Calculated properties

Within DFT (PBEsol), a neutral Ga-on-P antisite (site 2 of 3) in In4GaP3As2 (space group Cm) (30-atom cell) (remark: doubtful: the moment doesn't fit the electron count, so bands are partly filled on this k-mesh) is found to have a total spin moment m_s of the cell of 0.875 μB and a maximum local spin moment of 0.122 μB.